Calculated properties

When La2NiPd3Sb4 [P-4m2] is calculated with HSE06, the computed SOC-corrected band gap is 0.00 eV.
When TaIr2 [Cmmm] is calculated with r²SCAN, the computed SOC-corrected band gap is 0.00 eV.
When UNi4P2 [P42/mnm] is calculated with r²SCAN, the computed SOC-corrected band gap is 0.00 eV.
We ran r²SCAN on Hf4ZnInN2 [P-6m2] and found that its computed SOC-corrected band gap is 0.00 eV.
When Bi14WO24 [I4/m] is calculated with r²SCAN, the computed SOC-corrected band gap is 0.00 eV.
When Sc2AuAl3 [R-3m] is calculated with r²SCAN, the computed SOC-corrected band gap is 0.00 eV.
We ran HSE06 on Li3CuNb4O12 [P1] and found that its computed SOC-corrected band gap is 2.54 eV.
We ran r²SCAN+rVV10 on MnTeSe4 [C2/m] and found that its computed SOC-corrected band gap is 0.00 eV.
When Am2Se2S [Cmcm] is calculated with r²SCAN+rVV10, the computed SOC-corrected band gap is 0.00 eV.
We ran r²SCAN on ZrTaAl [Imma] and found that its computed SOC-corrected band gap is 0.00 eV.
We ran r²SCAN on Ca2ScRh4Sb3 [P-4m2] and found that its computed SOC-corrected band gap is 0.00 eV.
We ran r²SCAN on Nb2VAuN [P4/mmm] and found that its computed SOC-corrected band gap is 0.00 eV.
When MgCuAgAu [P4/nmm] is calculated with r²SCAN, the computed SOC-corrected band gap is 0.00 eV.
When Sb10Se3 [R-3m] is calculated with HSE06, the computed SOC-corrected band gap is 0.00 eV.
When LaPtAl2 [Cmcm] is calculated with r²SCAN, the computed SOC-corrected band gap is 0.00 eV.
When Sc4AsTe2Se [P2/m] is calculated with r²SCAN, the computed SOC-corrected band gap is 0.00 eV.
We ran r²SCAN on LaNiRhSbAs [P4/nmm] and found that its computed SOC-corrected band gap is 0.00 eV.
When Sr2PdPt4In3 [P-4m2] is calculated with r²SCAN, the computed SOC-corrected band gap is 0.00 eV.
When SrAg4Sb2 [R-3m] is calculated with HSE06, the computed SOC-corrected band gap is 0.00 eV.
We ran HSE06 on PdAuSb [I4mm] and found that its computed SOC-corrected band gap is 0.00 eV.
When AcMnCuH6 [P-6m2] is calculated with r²SCAN, the computed SOC-corrected band gap is 0.00 eV.
We ran r²SCAN on Y4PtAg3 [Pmm2] and found that its computed SOC-corrected band gap is 0.00 eV.
When Ti4Pt2O [Fd-3m] is calculated with r²SCAN, the computed SOC-corrected band gap is 0.00 eV.
We ran r²SCAN on MnPd2Cu2Au [Pmc21] and found that its computed SOC-corrected band gap is 0.00 eV.
We ran r²SCAN on Mg4IrPdIn2 [P-6m2] and found that its computed SOC-corrected band gap is 0.00 eV.
We ran r²SCAN on ZrPtSn [P63mc] and found that its computed SOC-corrected band gap is 0.00 eV.
When Mg30AlSnO32 [P4/mmm] is calculated with HSE06, the computed SOC-corrected band gap is 1.18 eV.
We ran r²SCAN+U on Ag3CrI2F6 [C2/m] and found that its computed SOC-corrected band gap is 0.00 eV.
We ran HSE06 on Sc2BiAs [P63/mmc] and found that its computed SOC-corrected band gap is 0.00 eV.
We ran r²SCAN on Sr2AuAl7 [P4mm] and found that its computed SOC-corrected band gap is 0.00 eV.
When SrIn2Bi2 [Cmcm] is calculated with r²SCAN+rVV10, the computed SOC-corrected band gap is 0.00 eV.
When Ta3Cr8Si8 [Pnma] is calculated with r²SCAN, the computed SOC-corrected band gap is 0.00 eV.